Calculated properties

r2SCAN-D4//ωB97X-D3(BJ) run on gas-phase dissociative electron attachment e⁻ + CoCp(CO) → Co(CO) + Cp⁻ (remark: not checked against measurements) finished: E_th (thermochemical, 0 K) = 2.18 eV
PBE0-D3(BJ)//ωB97X-D3(BJ) run on gas-phase dissociative attachment (e + PtO(OH)2 → OH⁻ + PtO(OH)) (remark: not checked against measurements) finished: E_th (thermochemical, 0 K) = 0.63 eV
PBE0-D3(BJ)//ωB97X-D3(BJ) run on gas-phase dissociative ionization e⁻ + ZnHEt → ZnH + C2H5⁺ + 2 e⁻ (remark: not checked against measurements) finished: E_th (thermochemical, 0 K) = 10.88 eV
ωB97M-V//ωB97X-D3(BJ) run on gas-phase EI fragmentation InHBr2 + e⁻ → [InHBr]⁺ + Br + 2e⁻ (remark: not checked against measurements) finished: E_th (thermochemical, 0 K) = 10.59 eV
B2GP-PLYP-D3(BJ)//ωB97X-D3(BJ) run on ion-pair production in the gas phase (e + ZrCl4(CO) → ZrCl3(CO)⁺ + Cl⁻ + e) (remark: not checked against measurements) finished: E_th (thermochemical, 0 K) = 8.21 eV
PBE0-D3(BJ)//ωB97X-D3(BJ) run on gas-phase ion-pair formation e⁻ + Mo(NtBu)Cl → Mo(NtBu)⁺ + Cl⁻ + e⁻ (remark: not checked against measurements) finished: E_th (thermochemical, 0 K) = 7.40 eV
CCSD(T)//ωB97X-D3(BJ) run on the gas-phase ion-pair formation e⁻ + GaF2I → GaFI⁺ + F⁻ + e⁻ (remark: not checked against measurements) finished: E_th (thermochemical, 0 K) = 9.92 eV
CCSD(T)//ωB97X-D3(BJ) run on gas-phase dissociative ionization e⁻ + LaCl2(NMe2) → LaCl2⁺ + NMe2 + 2 e⁻ (remark: not checked against measurements) finished: E_th (thermochemical, 0 K) = 9.75 eV
PBE0-D3(BJ)//ωB97X-D3(BJ) run on ion-pair production in the gas phase (e + CBrI → CI⁺ + Br⁻ + e) (remark: not checked against measurements) finished: E_th (thermochemical, 0 K) = 8.24 eV
PBE0-D3(BJ)//ωB97X-D3(BJ) run on the gas-phase ion-pair formation e⁻ + SiF2(SMe) → SiF2⁺ + SMe⁻ + e⁻ (remark: not checked against measurements) finished: E_th (thermochemical, 0 K) = 10.72 eV
B2GP-PLYP-D3(BJ)//ωB97X-D3(BJ) run on gas-phase ion-pair formation e⁻ + BMe(OMe) → B(OMe)⁺ + CH3⁻ + e⁻ (remark: not checked against measurements) finished: E_th (thermochemical, 0 K) = 11.27 eV
ωB97M-V//ωB97X-D3(BJ) run on gas-phase dissociative ionization e⁻ + AlMe(NMe2) → AlMe⁺ + NMe2 + 2 e⁻ (remark: not checked against measurements) finished: E_th (thermochemical, 0 K) = 9.95 eV
PBE0-D3(BJ)//ωB97X-D3(BJ) run on gas-phase EI fragmentation RuO2H + e⁻ → [RuO2]⁺ + H + 2e⁻ (remark: not checked against measurements) finished: E_th (thermochemical, 0 K) = 12.51 eV
PBE0-D3(BJ)//ωB97X-D3(BJ) run on gas-phase dissociative electron attachment e⁻ + SnMe2(NH2) → SnMe(NH2) + CH3⁻ (remark: not checked against measurements) finished: E_th (thermochemical, 0 K) = 1.34 eV
ωB97M-V//ωB97X-D3(BJ) run on the gas-phase dissociative electron attachment e⁻ + C2F5Cl → CF2ClCF2⁻ (as loosely held pieces) + F, parent molecule: chloropentafluoroethane (remark: not checked against measurements) finished: E_th (thermochemical, 0 K) = 2.85 eV
B2GP-PLYP-D3(BJ)//ωB97X-D3(BJ) run on gas-phase dissociative electron attachment e⁻ + ZnEt(SiMe3) → Zn(SiMe3)⁻ + C2H5 (remark: not checked against measurements) finished: E_th (thermochemical, 0 K) = 1.85 eV
ωB97M-V//ωB97X-D3(BJ) run on gas-phase dissociative ionization e⁻ + SiMe2(OH) → SiMe(OH)⁺ + CH3 + 2 e⁻ (remark: not checked against measurements) finished: E_th (thermochemical, 0 K) = 10.27 eV
r2SCAN-D4//ωB97X-D3(BJ) run on gas-phase dissociative ionization e⁻ + CoMe → Co⁺ + CH3 + 2 e⁻ (remark: not checked against measurements; the double hybrid and the other functionals disagree) finished: E_th (thermochemical, 0 K) = 10.34 eV
ωB97M-V//ωB97X-D3(BJ) run on dissociative electron capture by gaseous MnO2 to give MnO⁻ and atomic oxygen (remark: not checked against measurements; unsure, as CCSD(T) disagrees) finished: E_th (thermochemical, 0 K) = 2.38 eV
PBE0-D3(BJ)//ωB97X-D3(BJ) run on the gas-phase dissociative ionization e⁻ + SO(OH)2 → SO2(OH) + H⁺ + 2 e⁻, parent molecule: sulfurous acid (remark: not checked against measurements) finished: E_th (thermochemical, 0 K) = 17.18 eV
ωB97M-V//ωB97X-D3(BJ) run on gas-phase dissociative electron attachment e⁻ + Ti(NHMe)(OMe)3 → Ti(OMe)3⁻ + NHMe (remark: not checked against measurements) finished: E_th (thermochemical, 0 K) = 2.97 eV
PBE0-D3(BJ)//ωB97X-D3(BJ) run on gas-phase ion-pair formation e⁻ + MoO2(NEtMe) → MoO(NEtMe)⁺ + O⁻ + e⁻ (remark: not checked against measurements) finished: E_th (thermochemical, 0 K) = 12.16 eV
ωB97M-V//ωB97X-D3(BJ) run on gas-phase ion-pair formation e⁻ + SeMe(SH) → Se(SH)⁻ + CH3⁺ + e⁻ (remark: not checked against measurements) finished: E_th (thermochemical, 0 K) = 10.19 eV
B2GP-PLYP-D3(BJ)//ωB97X-D3(BJ) run on gas-phase EI fragmentation WBr4 + e⁻ → [WBr3]⁺ + Br + 2e⁻ (remark: not checked against measurements; a ground state's spin is unsure) finished: E_th (thermochemical, 0 K) = 11.28 eV
CCSD(T)//ωB97X-D3(BJ) run on the gas-phase dissociative ionization e⁻ + TeMeBr → TeBr⁺ + CH3 + 2 e⁻ (remark: not checked against measurements) finished: E_th (thermochemical, 0 K) = 10.85 eV
CCSD(T)//ωB97X-D3(BJ) run on gas-phase dissociative ionization e⁻ + GaMe2(OSiH3) → GaMe(OSiH3) + CH3⁺ + 2 e⁻ (remark: not checked against measurements) finished: E_th (thermochemical, 0 K) = 13.04 eV
ωB97M-V//ωB97X-D3(BJ) run on dissociative electron capture by gaseous IrOCl4 to give IrOCl3⁻ and atomic chlorine (remark: not checked against measurements; a ground state's spin is unsure) finished: E_th (thermochemical, 0 K) = -2.57 eV
B2GP-PLYP-D3(BJ)//ωB97X-D3(BJ) run on reaction SeOF4(g) + e⁻ → SeOF3(g) + F⁻(g) (remark: not checked against measurements) finished: E_th (thermochemical, 0 K) = -0.36 eV
PBE0-D3(BJ)//ωB97X-D3(BJ) run on gas-phase dissociative ionization e⁻ + ZnMe2(py) → ZnMe(py)⁺ + CH3 + 2 e⁻, py: pyridine (remark: not checked against measurements) finished: E_th (thermochemical, 0 K) = 7.63 eV
B2GP-PLYP-D3(BJ)//ωB97X-D3(BJ) run on gas-phase dissociative electron attachment e⁻ + SnMe3F → SnMe2F + CH3⁻ (remark: not checked against measurements) finished: E_th (thermochemical, 0 K) = 2.95 eV
CCSD(T)//ωB97X-D3(BJ) run on dissociative electron capture by gaseous IrH2F2 to give IrH2F⁻ and atomic fluorine (remark: not checked against measurements) finished: E_th (thermochemical, 0 K) = 1.74 eV
r2SCAN-D4//ωB97X-D3(BJ) run on gas-phase ion-pair formation e⁻ + BCl2(NEtMe) → BCl(NEtMe)⁺ + Cl⁻ + e⁻ (remark: not checked against measurements) finished: E_th (thermochemical, 0 K) = 7.81 eV